Compound	Symmetry	System	Functional	Remark	Calculated band gap [eV]
orthorhombic CaMnOS(100) slab	Cmc2<sub>1</sub>	t<sub>film</sub> = 7.5 Å	PBEsol+DMFT	not the ground state; doubtful: the cells may differ in a second way, such as a distortion that only some of them made, so their differences needn't come from the stated change	3.26
InGa3P2As2	Cm	(010) surface, 8.0 Å film	PBEsol	-	1.05
Zr4SO3H4Br4	R3m	-	rev-vdW-DF2	-	2.74
ordered Ta<sub>0.8</sub>Nb<sub>0.2</sub>C	-	thin film exposing the (001) face, with a thickness of about 9 Å	HSE06	-	0.00
K2Pd3Te4	Fmmm	-	mTASK	-	0.93
tetragonal ZrMnPt<sub>2</sub>(100) slab	I-4m2	t<sub>film</sub> = 5.9 Å	HSE06	-	0.00
tetragonal Sc<sub>2</sub>Ti<sub>2</sub>CBi<sub>2</sub>(001) slab	I4/mmm	t<sub>film</sub> = 7.4 Å	PBEsol+DMFT	-	0.00
Fe<sub>4</sub>Ni<sub>5</sub>	-	thin film exposing the (100) face, ~11 Å thick ({110} of the parent cubic lattice), outermost Fe replaced by Co	HISS	-	0.00